Calculations on a neutral B vacancy in Ba2MgB2S6 (C2/m) (33-atom cell, from the pure elements) with r2SCAN+D4 yield a formation enthalpy of 3.51 eV.
With HISS, we obtain for substitutional germanium on the palladium site (Ge_Pd) in cubic Pd3 V1 (Pm-3m) (substituted fraction x = 1/24) a spin polarisation near the Fermi level of 18.20 % and a maximum local spin moment of 2.077 μ_B.
Calculations on tetragonal Na3 S4 Ta1 (I-42m) with HSE06 yield a unit-cell edge length a of 6.197 angstrom and a length of lattice vector c of 11.85 angstrom.
With r²SCAN, we obtain for a (010)-oriented monoclinic La6 N1 O5 surface (C2/m) (16.3-Å-thick slab) a mean nearest-neighbour distance of 2.502 angstrom, an extent of the slab's atomic coordinates along the surface normal of 14.59 angstrom and a smallest interatomic separation of 2.386 angstrom.
Calculations on a (100)-oriented tetragonal Cu1 Ga1 Pt2 surface (I4/mmm) (6.0-Å-thick slab) with LDA (remark: doubtful: it includes the strain energy of another functional's geometry) yield a surface energy of 2.23 J/m2.
Calculations on a neutral cadmium-on-zinc antisite defect (Cd_Zn) (next to 1 Se and 3 Te) in monoclinic ordered Cd0.5Zn0.5Se0.25Te0.75 (Pm) (32-atom supercell) with r2SCANh yield a computed maximum gap around the Fermi energy of 1.791 eV and a computed gap between the highest occupied and lowest unoccupied levels of 1.791 eV.
Calculations on cubic Bi2 Pd3 S2 (I213) with HISS yield a mean density of states in a window of roughly ±0.4 eV centred on EF of 0.188 states/eV per atom.
Calculations on Bi substituting for Y (next to 1 C, 2 P and 3 S) in Y8CP3S4 (R-3m) (1 in 16) with BEEF-vdW yield a mean density of states in a window of roughly ±0.4 eV centred on EF of 0.288 states/eV per atom.
With HSE03, we obtain for La2YRh4Sb3 (P-4m2) a mean density of states in a window of roughly ±0.4 eV centred on EF of 0.604 states/eV per atom.
With vdW-DF2, we obtain for substitutional nickel on the platinum site (Ni_Pt) (site 3 of 4) in tetragonal Hf1 Pt9 Zn2 (P4/mmm) (substituted fraction x = 1/18) a substitution energy of 0.23 eV.
With GGA-PBEsol, we obtain for hexagonal Hf6 Rh1 Sn2 (P-62m) a mean density of states in a window of roughly ±0.4 eV centred on EF of 0.816 states/eV per atom.
Calculations on rhombohedral Ag3 Cu1 (R-3m) with MACE-MPA-0 (machine-learned potential) yield a Voigt–Reuss–Hill shear modulus of 28.18 GPa, an E_VRH of 76.54 GPa, a single-crystal elastic constant C11 of 140.4 GPa, a single-crystal elastic constant C12 of 71.40 GPa, a single-crystal elastic constant C13 of 60.35 GPa and a single-crystal elastic constant C33 of 145.1 GPa.
With GGA-PBEsol, we obtain for hexagonal Ir2 Ti3 Zn3 (P-62m) a softest optical mode frequency at q = 0 (negative if unstable) of 95.05 1/cm.
Calculations on Cu substituting for Pd in CaPdRuGe2 (I-4m2) (1 in 5) with r²SCAN yield a substitution energy of 1.27 eV.
Calculations on tetragonal ordered PuSe0.5S0.5 (P4/mmm) with GGA-PBEsol yield a mean density of states in a window of roughly ±0.4 eV centred on EF of 2.912 states/eV per atom, a spin polarisation near the Fermi level of 89.35 %, a Voigt–Reuss–Hill shear modulus of 44.62 GPa, an E_VRH of 113.2 GPa, a maximum local spin moment of 4.954 μ_B and an excess enthalpy over a mechanical mixture of Fm-3m PuSe and Fm-3m PuS of 30.24 meV atom⁻¹.
Calculations on a (110)-oriented tetragonal Ag1 Au3 Sc2 surface (P4mm) (5.0-Å-thick slab) with HSEsol yield an electron work function of 3.93 eV.